At the r²SCAN level, BaCuF6 in R-3m shows a magnetisation of 0.11 T and a spin polarisation at Fermi level of 100 %.
At the r²SCAN level, Ni2PtAu in P4/nmm shows a magnetisation of 0.40 T and a spin polarisation at Fermi level of -62 %.
According to r2SCAN+rVV10, Ca2EuI6 in C2/m has a magnetisation of 0.22 T.
According to r²SCAN, SrCa5 in Amm2 has a magnetisation of 0.005 T and a spin polarisation at Fermi level of -29 %.